Calculated properties

Within r2SCAN+U, Ca3FeAlZr2SiO12 in I-42d, tetragonal is found to have a crystallographic density Dx of 4.08 g/cm³ and an energy relative to competing phases of -9 meV per atom.
Si2(CN2)N2 in C2, monoclinic (spin-restricted) was studied in r2SCAN+rVV10, where its crystallographic density Dx equals 2.32 g/cm³ and its cohesive energy of the solid equals 6.03 eV atom⁻¹.